Within r²SCAN ΔSCF on r²SCAN+rVV10 geometries, an O atom (in CO; bonded to C; accepting an H bond from N) of reacted CO (turned into CH2NO (with NH2 from the slab, on Si)) on Si(100)-(2×1), with one NH2 and one H on each dimer, and every NH2 on the same side of the row (coverage 0.85 per nm²) (remark: not checked against measurements; other products may be lower; less sure, as electrons probably drifted into a level that the hole pulls down) is found to have an O 1s binding energy minus that of O bonded to C in gaseous CO of -7.69 eV and a final-state contribution to the O 1s core-level shift relative to O bonded to C in gas-phase CO of -3.91 eV.